{"formula": "AlPSiS", "case": "neutral silicon antisite on the aluminum site (Si_Al) in a sheet, 48-atom supercell, elemental reference states", "xc": "r2SCAN+D4", "formation enthalpy [eV]": 2.92}
{"formula": "PdCuAl₂", "sg": "Fm3̄m, No. 225", "xc": "rMS-RPBEl", "density of states N(E) averaged over approximately E_F ± 0.4 eV [states/eV per atom]": 0.199}
{"formula": "Ag₄Al₅(100)", "sg": "P1̄, No. 2", "case": "film thickness 16.1 Å", "xc": "r2SCAN+SOC", "remark": "doubtful: it includes the strain energy of another functional's geometry", "surface energy [J m⁻²]": 1.00}
{"formula": "Mg₆VFeO₈", "sg": "P4/mmm, No. 123", "case": "neutral vanadium antisite on the magnesium site (site 3 of 3), 32-atom supercell, elemental reference states", "xc": "PBEsol", "formation enthalpy [eV]": 2.38}
{"formula": "Ta₅Nb₂Co₆(101̄1)", "sg": "R3̄m, No. 166", "case": "film thickness 8.4 Å", "xc": "r2SCAN", "theoretical band gap E_g [eV]": 0.00}
{"formula": "La₂RuFeSi₄", "sg": "Amm2, No. 38", "xc": "MACE-MPA-0 (machine-learned potential)", "G_VRH [GPa]": 66.60, "E_Hill [GPa]": 165.6, "ν_H": 0.243, "polycrystalline longitudinal sound velocity [km/s]": 5.693, "polycrystalline shear wave velocity [km/s]": 3.317, "θ_D from the mean sound velocity [K]": 412.3}
{"formula": "ScHf₂Pt₂", "sg": "P4/mbm, No. 127", "case": "neutral hafnium antisite on the scandium site (Hf_Sc), 30-atom supercell", "xc": "r2SCAN", "density of states N(E) averaged over approximately E_F ± 0.4 eV [states/eV per atom]": 0.858}
{"formula": "ordered In₀.₇₅Ga₀.₂₅P", "sg": "Pm3̄m, No. 221", "xc": "PET-MAD-S 1.6 (machine-learned potential)", "remark": "doubtful: the cell and its end members may not have kept one structure", "energy relative to the composition-weighted average of InP and GaP in their Fm3̄m forms [meV per atom]": 33.94}
{"formula": "RuRh₄Al₅(110)", "sg": "P4/mmm, No. 123", "case": "film thickness 8.4 Å", "xc": "BEEF-vdW", "density of states N(E) averaged over approximately E_F ± 0.2 eV [states/eV per atom]": 0.529}
{"formula": "HfSnS₄", "sg": "Imma, No. 74", "case": "hafnium-site bismuth (Bi_Hf), 1/4 substitution", "xc": "PBEsol", "energy of substitution [eV]": 4.36}
{"formula": "K₂PdHg₂Cl₈", "sg": "C2/m, No. 12", "xc": "HSE06", "theoretical band gap E_g [eV]": 3.46}
{"formula": "Cs₂SbOF₅", "sg": "I4mm, No. 107", "case": "neutral cesium vacancy (V_Cs), 36-atom supercell, elemental reference states", "xc": "SevenNet-0+D3(BJ) (machine-learned potential)", "formation enthalpy [eV]": 4.74}
{"formula": "Mg₃Ru₂PtSn₃(101̄0)", "sg": "P6̄2m, No. 189", "case": "film thickness 12.9 Å", "xc": "BEEF-vdW", "remark": "doubtful: it includes the strain energy of another functional's geometry", "surface energy [J m⁻²]": 1.07}
{"formula": "Y₂Ir₃PtSi₄", "sg": "P4̄m2, No. 115", "xc": "v2-sregTM", "density of states N(E) averaged over approximately E_F ± 0.4 eV [states/eV per atom]": 0.455}
{"formula": "Co3Ni3Cu", "sg": "P63/m", "case": "neutral Ni vacancy, 28-atom cell", "xc": "PBEsol", "mean outward NN displacement Δr around the defect [Å]": -0.024, "largest atomic shift in the host crystal [Å]": 0.034}
{"formula": "magnesium telluride", "sg": "R3̄m, No. 166", "case": "two-dimensional crystal, 2-layer", "xc": "rVV10", "energy of cleavage [J m⁻²]": 0.27}
{"formula": "KBiTe2", "sg": "R-3m", "case": "(10-10) surface, 5.2 Å film", "xc": "PET-OMat-S (machine-learned potential)", "surface energy [J m⁻²]": 0.43}
{"formula": "Ba₃Sr₃Bi₂SbCl₃", "sg": "Cm, No. 8", "xc": "PET-MAD-S 1.6 (machine-learned potential)", "polycrystalline shear wave velocity [km/s]": 1.584, "θ_D from the mean sound velocity [K]": 155.5}
{"formula": "cadmium metastannate", "sg": "R3̄c, No. 167", "xc": "PBEsol", "E_form [eV atom⁻¹]": -1.48}
{"formula": "CoCu₂Al₄", "case": "(100) thin film, thickness ≈ 12 Å, indices referred to the ordered cell, In substituted for the outermost Al", "xc": "HSEsol", "density of states N(E) averaged over approximately E_F ± 0.2 eV [states/eV per atom]": 0.330}
{"formula": "MgLa₂N₂", "sg": "I4/mmm, No. 139", "case": "magnesium-site iron (Fe_Mg), 1/5 substitution", "xc": "HSE06", "density of states N(E) averaged over approximately E_F ± 0.4 eV [states/eV per atom]": 0.244, "spin polarisation in the vicinity of the Fermi level [%]": -2.70, "net μ_spin per cell [Bohr magnetons]": 2.907, "maximum site-projected spin moment [Bohr magnetons]": 2.894}
{"formula": "TiMo₃Ga₂C₂(112̄0)", "sg": "P3m1, No. 156", "case": "film thickness 4.5 Å", "xc": "LDA", "remark": "doubtful: it includes the strain energy of another functional's geometry", "surface energy [J m⁻²]": 2.82}
{"formula": "ordered Cd₀.₇₅Hg₀.₂₅Se", "sg": "Cm, No. 8", "xc": "HSE06", "average volume per atom [Å^3/atom]": 29.1}
{"formula": "HfNbSn₂S₈", "sg": "Pm, No. 6", "case": "two-dimensional crystal, 1-layer-thick film", "xc": "r2SCAN+D3(BJ)", "density of states N(E) averaged over approximately E_F ± 0.2 eV [states/eV per atom]": 0.347}
{"formula": "Pb₂SnSe₃(010)", "sg": "Cmmm, No. 65", "case": "film thickness 9.1 Å", "xc": "r2SCAN+rVV10", "remark": "doubtful: it includes the strain energy of another functional's geometry", "surface energy [J m⁻²]": 0.41}
{"formula": "Ti5O9", "sg": "P-1", "case": "In substituting for Ti (site 1 of 6), 1 in 10", "xc": "r2SCAN", "energy of substitution [eV]": 3.93}
{"formula": "AgAuCl4", "case": "neutral Cl vacancy (1-fold site) in a sheet, 36-atom cell", "xc": "PBEsol", "theoretical maximum bandgap in the neighbourhood of the Fermi energy [eV]": 0.395, "theoretical energy separation between the highest filled and lowest empty states [eV]": 0.395}
{"formula": "RuPd₅GeSi₂(110)", "sg": "Amm2, No. 38", "case": "film thickness 5.2 Å", "xc": "HSE06", "work function φ [eV]": 4.54}
{"formula": "diindium pentatelluride(II)", "case": "two-dimensional crystal, 1-layer-thick film", "xc": "HSE06+D3(BJ)", "theoretical E_g^dir [eV]": 1.919}
{"formula": "ordered Hf₀.₅Ti₁.₅CN", "sg": "P4/mmm, No. 123", "case": "titanium-site tin (Sn_Ti) (next to 4 C and 2 N), 1/12 substitution", "xc": "SevenNet-l3i5 (machine-learned potential)", "energy of substitution [eV]": 5.27}
{"formula": "La2Cu4ZnSi3", "sg": "C222", "case": "As substituting for Si (4-fold site), 1 in 9", "xc": "r2SCAN", "unit-cell parameter a [Å]": 5.896, "b-axis length [Å]": 5.905, "lattice parameter c [Å]": 9.956, "avg. dopant–NN distance (4 neighbors) [Å]": 2.517, "relative change in volume per atom [%]": 0.515}
{"formula": "Fe₂Ga₂S₅", "sg": "P3̄m1, No. 164", "case": "two-dimensional crystal, 1-layer-thick film", "xc": "v2-sregTM", "remark": "not the ground state", "net magnetic moment μ [Bohr magnetons per atom]": 0.87}